We ran r²SCAN on cryolite-type Na$_{3}$ScCl$_{6}$ and found that its nearest-neighbour bond length d(Sc–Cl) is 2.48 Å and its nearest-neighbour bond length d(Na–Cl) is 2.72 Å.
We ran r²SCAN+rVV10 on Ge2SeS (R3m) and found that its nearest-neighbour bond length d(Ge–S) is 2.45 Å and its nearest-neighbour bond length d(Ge–Se) is 2.53 Å.
We ran r²SCAN on trimolybdenum phosphide (I$\bar{4}$2m) and found that its nearest-neighbour bond length d(Mo–P) is 2.44 Å.
We ran r²SCAN on Ca11(CN2)2N6 (P42/mnm) and found that its nearest-neighbour bond length d(C–N) is 1.23 Å and its nearest-neighbour bond length d(Ca–N) is 2.30 Å.
When BaCr$_{5}$S$_{8}$ (C2/m) is calculated with r²SCAN, the nearest-neighbour bond length d(Cr–S) is 2.37 Å and the nearest-neighbour bond length d(Ba–S) is 3.23 Å.
When Rb$_{2}$AgAsS$_{4}$ (P$\bar{1}$) is calculated with r²SCAN+rVV10, the nearest-neighbour bond length d(As–S) is 2.16 Å, the nearest-neighbour bond length d(Ag–S) is 2.47 Å and the nearest-neighbour bond length d(Rb–S) is 3.25 Å.
When AgCr$_{4}$SnSe$_{8}$ (F$\bar{4}$3m) is calculated with r²SCAN, the nearest-neighbour bond length d(Cr–Se) is 2.52 Å, the nearest-neighbour bond length d(Ag–Se) is 2.61 Å and the nearest-neighbour bond length d(Sn–Se) is 2.66 Å.
When CsMn2P2 (I4/mmm) is calculated with r²SCAN, the nearest-neighbour bond length d(Mn–P) is 2.38 Å and the nearest-neighbour bond length d(Cs–P) is 3.77 Å.
We ran r²SCAN on Lu$_{4}$Hf$_{3}$O$_{12}$ (P$\bar{1}$) and found that its nearest-neighbour bond length d(Hf–O) is 2.04 Å and its nearest-neighbour bond length d(Lu–O) is 2.17 Å.
We ran r²SCAN+rVV10 on Cs2BeCl4 (Pnma) and found that its nearest-neighbour bond length d(Be–Cl) is 2.03 Å and its nearest-neighbour bond length d(Cs–Cl) is 3.41 Å.
When Mg6CdZnO8 (P4/mmm) is calculated with r²SCAN, the nearest-neighbour bond length d(Mg–O) is 2.01 Å, the nearest-neighbour bond length d(Cd–O) is 2.16 Å and the nearest-neighbour bond length d(Zn–O) is 2.16 Å.
When Cu$_{2}$ZnSiTe$_{2}$Se$_{2}$ (Fmm2) is calculated with r²SCAN, the nearest-neighbour bond length d(Si–Se) is 2.34 Å, the nearest-neighbour bond length d(Cu–Se) is 2.41 Å, the nearest-neighbour bond length d(Si–Te) is 2.52 Å and the nearest-neighbour bond length d(Zn–Se) is 2.54 Å.
When La$_{2}$N$_{2}$Se (C2/c) is calculated with r²SCAN, the NN N–N separation is 1.38 Å, the nearest-neighbour bond length d(La–N) is 2.29 Å and the nearest-neighbour bond length d(La–Se) is 3.09 Å.
We ran r²SCAN+U on double perovskite LiLa$_{2}$MoO$_{6}$ and found that its nearest-neighbour bond length d(Mo–O) is 1.92 Å, its nearest-neighbour bond length d(Li–O) is 2.12 Å and its nearest-neighbour bond length d(La–O) is 2.39 Å.
When CsNbB$_{2}$O$_{6}$ (Pmn2$_{1}$) is calculated with r²SCAN, the nearest-neighbour bond length d(B–O) is 1.35 Å, the nearest-neighbour bond length d(Nb–O) is 1.79 Å and the nearest-neighbour bond length d(Cs–O) is 3.12 Å.
We ran r²SCAN on sodium octafluoroprotactinate(V) (I4/mmm) and found that its nearest-neighbour bond length d(Pa–F) is 2.21 Å and its nearest-neighbour bond length d(Na–F) is 2.39 Å.
We ran r²SCAN on lithium cuprate (Immm) and found that its nearest-neighbour bond length d(Li–O) is 1.93 Å and its nearest-neighbour bond length d(Cu–O) is 1.95 Å.
When TeO2 (Ima2) is calculated with r²SCAN, the nearest-neighbour bond length d(Te–O) is 1.86 Å.
We ran r²SCAN+U on MgFeP$_{2}$O$_{7}$ (P$\bar{1}$) and found that its nearest-neighbour bond length d(P–O) is 1.51 Å, its nearest-neighbour bond length d(Fe–O) is 1.98 Å and its nearest-neighbour bond length d(Mg–O) is 2.04 Å.
We ran r²SCAN on CuPdF$_{4}$ (P2$_{1}$/c) and found that its nearest-neighbour bond length d(Cu–F) is 1.88 Å and its nearest-neighbour bond length d(Pd–F) is 1.97 Å.
We ran r²SCAN+U on Sm$_{2}$MnTiO$_{6}$ (P2$_{1}$/c) and found that its nearest-neighbour bond length d(Ti–O) is 1.96 Å, its nearest-neighbour bond length d(Mn–O) is 2.15 Å and its nearest-neighbour bond length d(Sm–O) is 2.29 Å.
When Cu$_{2}$BeSnSe$_{4}$ (I$\bar{4}$) is calculated with r²SCAN, the nearest-neighbour bond length d(Be–Se) is 2.25 Å, the nearest-neighbour bond length d(Cu–Se) is 2.41 Å and the nearest-neighbour bond length d(Sn–Se) is 2.57 Å.
When NiCrTiS4 (Imma) is calculated with r²SCAN, the nearest-neighbour bond length d(Ni–S) is 2.21 Å, the nearest-neighbour bond length d(Cr–S) is 2.40 Å and the nearest-neighbour bond length d(Ti–S) is 2.43 Å.
We ran r²SCAN+rVV10 on Sr$_{4}$PbI$_{4}$ (C2/m) and found that its nearest-neighbour bond length d(Sr–Pb) is 3.17 Å and its nearest-neighbour bond length d(Sr–I) is 3.36 Å.